Pt<sub>6</sub>CrV (space group P4/mmm, tetragonal); r²SCAN; electronic DOS in a window of about ±0.4 eV centered on the Fermi energy: 0.939 states/eV per atom; degree of spin polarisation around E<sub>F</sub>: 49.41 %; largest atomic spin magnetic moment: 3.374 Bohr magnetons; μ<sub>orb</sub> of the most magnetic element: 0.088 Bohr magnetons; E<sub>mix</sub> (ref. VPt<sub>3</sub> and CrPt<sub>3</sub>, both Pm-3m): -18.05 meV per atom
InCuMg<sub>2</sub>Se<sub>4</sub> (space group Cm, monoclinic); r²SCAN; lattice parameter a: 15.31 Å; lattice parameter b: 4.177 Å; unit-cell edge length c: 7.218 Å
BiGaPt<sub>2</sub>Zr<sub>2</sub>(110) slab (space group I-42d, tetragonal), thickness t = 6.7 Å; LDA; vacuum work function: 4.28 eV
YHBrI (space group P6<sub>3</sub>mc, hexagonal), sheet, 1-layer; HSE06+D3 (remark: doubtful); valence band maximum below the vacuum level: 6.72 eV
Pd<sub>3</sub>Sc<sub>2</sub>Y(110) slab (space group P4/mmm, tetragonal), thickness t = 9.4 Å; HSE06 (remark: doubtful: it includes the strain energy of another functional's geometry); E<sub>surf</sub>: 1.13 J/m²
Zr<sub>3</sub>N<sub>2</sub> (space group R-3c, rhombohedral), neutral N self-interstitial, nitrogen-rich, 30 atoms/cell; PBEsol; E<sub>form</sub>: -3.44 eV
GaCo<sub>3</sub>Fe<sub>2</sub>(10-10) slab (space group P-3m1, trigonal), thickness t = 6.9 Å; r²SCAN; magnetic moment: 1.76 μ_B/atom
V<sub>3</sub>O<sub>7</sub> (space group Pmmn, orthorhombic), neutral O vacancy (site 1 of 3), 40 atoms per supercell; rVV10 (remark: doubtful: the moment doesn't fit the electron count, so bands are partly filled on this k-mesh); total magnetic moment per cell: 5.667 Bohr magnetons; largest atomic spin magnetic moment: 0.982 Bohr magnetons
paramontroseite VO2 (space group Pnma), Ru substituting for V, 25% Ru; r²SCAN; lattice parameter a: 9.477 Å; lattice parameter b: 2.840 Å; unit-cell edge length c: 4.824 Å; avg. dopant–NN distance (6 neighbors): 2.003 Å; relative change in mean atomic volume: 2.545 %
InAlS2 (space group Ima2), Ge substituting for Al, 1 in 8; PBEsol (remark: doubtful); total magnetic moment per cell: 0.331 Bohr magnetons; largest atomic spin magnetic moment: 0.053 Bohr magnetons
ZnNiAs (space group F-43m, cubic), Ag incorporated on the Ni sublattice, sublattice concentration 1/8; LDA (remark: doubtful: it includes the strain energy of another functional's geometry); substitution energy E<sub>sub</sub>: 1.19 eV
Zr3NbBi (space group C2/m), (001) surface, 11.0 Å film; PBEsol; vacuum work function: 4.17 eV
BiLa<sub>3</sub>O<sub>6</sub> (space group R-3, rhombohedral), Br incorporated on the O sublattice (site 2 of 2), sublattice concentration 1/24; HSE06; calculated width of the largest electronic gap close to E<sub>F</sub>: 1.697 eV; calculated HOMO-LUMO gap: 1.542 eV; total magnetic moment per cell: 1 Bohr magnetons; largest atomic spin magnetic moment: 0.134 Bohr magnetons
Co3Ni (space group Pm-3m), (111) surface, 4.0 Å film; PBEsol+DMFT; maximum long-time d-shell magnetic moment in the paramagnetic phase: 1.058 Bohr magnetons; largest instantaneous d-shell magnetic moment: 1.697 Bohr magnetons; quasiparticle mass enhancement: 2.762
AlHg<sub>2</sub>AgTe<sub>4</sub> (space group I-42m, tetragonal), Ga incorporated on the Hg sublattice, sublattice concentration 1/8; PBEsol (remark: doubtful); substitution energy E<sub>sub</sub>: 0.02 eV
IrFe<sub>3</sub>, (100) film, film thickness ca. 8 Å, {0001} surface in the underlying hexagonal setting; r²SCAN; magnetic moment: 2.26 μ_B/atom
elpasolite UNaCs<sub>2</sub>Cl<sub>6</sub>, Se incorporated on the Cl sublattice, 16.7% Se substitution; HSE06; calculated HOMO-LUMO gap: 3.026 eV; total magnetic moment per cell: 2 Bohr magnetons; largest atomic spin magnetic moment: 2.099 Bohr magnetons
Mo3Sb7 (space group Im-3m); r²SCAN; electronic DOS in a window of about ±0.4 eV centered on the Fermi energy: 0.816 states/eV per atom
SrRuFeO6 (space group P312), (11-20) surface, 10.1 Å film; PBEsol (remark: doubtful: the cell isn't fully relaxed); calculated bandgap: 0.11 eV
Mn<sub>6</sub>CN<sub>2</sub> (space group P-31m, trigonal), neutral N self-interstitial, relative to the pure elements, supercell of 27 atoms; r²SCAN; E<sub>form</sub>: 0.48 eV
SnCoF<sub>6</sub> (space group R-3, rhombohedral), Fe incorporated on the Co sublattice, sublattice concentration 1/4; r²SCAN (remark: doubtful: the run may have ended in a false, metastable or unconverged electronic or spin state); calculated width of the largest electronic gap close to E<sub>F</sub>: 1.837 eV; calculated HOMO-LUMO gap: 0.000 eV
AuI (space group C2/m), sheet, 2 layers; sX-LDA; calculated bandgap: 2.54 eV
Sr<sub>6</sub>GeN<sub>2</sub>(010) slab (space group C2/m, monoclinic), thickness t = 7.9 Å; optB88-vdW; calculated bandgap: 0.00 eV
Mg<sub>2</sub>C(111) slab (space group Fm-3m, cubic), thickness t = 18.8 Å; SCAN; calculated lowest direct band-gap energy E<sub>dir</sub>: 1.095 eV
AlCo<sub>2</sub>Mo (space group P4/mmm, tetragonal); HISS; calculated bandgap: 0.00 eV
Ga<sub>6</sub>N<sub>2</sub>P<sub>3</sub>As (space group P3m1, trigonal), Te incorporated on the As sublattice, sublattice concentration 1/4; HSE06 (remark: doubtful); total magnetic moment per cell: 0.000 Bohr magnetons; largest atomic spin magnetic moment: 0.000 Bohr magnetons
fischesserite (AuAg<sub>3</sub>Se<sub>2</sub>), P incorporated on the Se sublattice, sublattice concentration 1/8; HSE06 (remark: doubtful: it includes the strain energy of another functional's geometry); substitution energy E<sub>sub</sub>: 1.42 eV
Ag<sub>4</sub>Lu (space group I4/m, tetragonal); r²SCAN; formation enthalpy: -0.21 eV per atom
In<sub>3</sub>Cu<sub>3</sub>Ni<sub>4</sub> (space group P-3m1, trigonal), Zn incorporated on the Cu sublattice (6-fold site), sublattice concentration 1/9; r²SCAN-L; substitution energy E<sub>sub</sub>: -0.54 eV
Sb<sub>4</sub>AsTe<sub>7</sub> (space group P-3m1, trigonal); rev-vdW-DF2; electronic DOS in a window of about ±0.4 eV centered on the Fermi energy: 0.378 states/eV per atom
LuPb2 (space group I4/mmm), (110) surface, 10.9 Å film; r²SCAN+SOC; vacuum work function: 3.90 eV
SnCu<sub>4</sub>Ba<sub>2</sub>Sb<sub>3</sub> (space group P-4m2, tetragonal), neutral Sb vacancy (5-fold site), relative to the pure elements, supercell of 30 atoms; r²SCAN+SOC (remark: doubtful: it includes the strain energy of another functional's geometry); E<sub>form</sub>: 2.85 eV